First-principles data

[PBEsol] CoFe₂Ni₂Pt (P4mm, No. 99), (110) biaxial strain, ε_∥ = -2.4%, ε_⊥ = 0: N(E) within ~0.2 eV of E_F = 1.002 states/eV per atom, spin polarization ratio near the Fermi energy = -51.73 %, max. atomic spin moment m_s = 2.630 μB, strain energy E_s = 21.84 meV atom⁻¹, avg. in-plane stress (+ = tension) = -13.35 GPa
[OFR2] AlRh₇ (Fm3̄m, No. 225): N(E) within ~0.2 eV of E_F = 0.960 states/eV per atom
[HSE12] Li₃Zn (I4/mmm, No. 139): N(E) within ~0.2 eV of E_F = 0.313 states/eV per atom, Fermi-surface average of v_F = 10.40 10⁵ m/s
[PBEsol] RhTi₂ (I4/mmm, No. 139), (100) biaxial strain, ε_∥ = +1%, ε_⊥ = 0: N(E) within ~0.2 eV of E_F = 0.501 states/eV per atom, Fermi-surface average of v_F = 3.917 10⁵ m/s, strain energy E_s = 3.633 meV atom⁻¹, avg. in-plane stress (+ = tension) = 3.823 GPa
[PBEsol] AgSbSn₂ (P4/mmm, No. 123): N(E) within ~0.2 eV of E_F = 0.530 states/eV per atom, Fermi-surface average of v_F = 9.286 10⁵ m/s
[HSEsol] Ca2ScAg3 (P4/mmm): N(E) within ~0.2 eV of E_F = 0.515 states/eV per atom
[MS2] AgCaMgY (F4̄3m, No. 216): N(E) within ~0.2 eV of E_F = 0.780 states/eV per atom, Fermi-surface average of v_F = 4.252 10⁵ m/s
[LDA] TiIrCo2 (P4/mmm), on the lattice of TiIrPt2: N(E) within ~0.2 eV of E_F = 1.504 states/eV per atom, Fermi-surface average of v_F = 2.234 10⁵ m/s, spin polarization ratio near the Fermi energy = -49.10 %, max. atomic spin moment m_s = 1.187 μB
[r2SCAN+SOC] B₄Ta₂W (Immm, No. 71): N(E) within ~0.2 eV of E_F = 0.292 states/eV per atom
[PBEsol] Ir₅Ta (Cmmm, No. 65): N(E) within ~0.2 eV of E_F = 0.603 states/eV per atom, Voigt–Reuss–Hill shear modulus = 218.3 GPa, Young's modulus E in the Hill approximation = 544.5 GPa, Poisson's ratio (Voigt–Reuss–Hill average) = 0.247, longitudinal sound speed in the polycrystalline material = 5.457 km s⁻¹, aggregate shear-wave velocity V_S = 3.163 km s⁻¹
[TASK] Cd₄SnTe₅ (I4/mmm, No. 139): N(E) within ~0.2 eV of E_F = 0.180 states/eV per atom
[HSE06] Cu₂GaZn₄ (I4/mmm, No. 139), at the lattice parameters of Au₄Cu₂Ga: N(E) within ~0.2 eV of E_F = 0.244 states/eV per atom
[LDA (VWN)] MgPt2Si (I4/mmm): N(E) within ~0.2 eV of E_F = 0.705 states/eV per atom, Fermi-surface average of v_F = 4.145 10⁵ m/s
[PBEsol] CaNPt (P4/mmm, No. 123): N(E) within ~0.2 eV of E_F = 0.336 states/eV per atom, Fermi-surface average of v_F = 7.580 10⁵ m/s, Voigt–Reuss–Hill shear modulus = 58.81 GPa, Young's modulus E in the Hill approximation = 150.8 GPa, elastic constant C11 = 131.6 GPa, elastic constant C12 = 55.86 GPa
[r2SCAN] SrMgCu2Zn2 (P-3m1): N(E) within ~0.2 eV of E_F = 0.422 states/eV per atom
[rVV10] Hf₂PTe₂ (R3̄m, No. 166), at the lattice parameters of Hf₂PSe₂: N(E) within ~0.2 eV of E_F = 0.361 states/eV per atom